Simulation summary

La2RuNi3Si4 in P-4m2, Fe_Ru center, 1 in 4 by r²SCAN → lattice constant a 4.060 Å, lattice constant c 9.875 Å, mean distance from the doped site to its 4 nearest neighbours 2.317 Å, change in volume per atom -0.631 %